DFT results

WSi$_{2}$ (#139), randomly located silicon vacancy defects (V_Si), Si-site fraction 5%, overall site fraction 3.2/100
functional: DFT (PBEsol)
typical W–W nearest-neighbor distance: 3.15 Å
typical nearest-neighbor distance from W to Si: 2.58 Å
typical Si–Si nearest-neighbor distance: 2.59 Å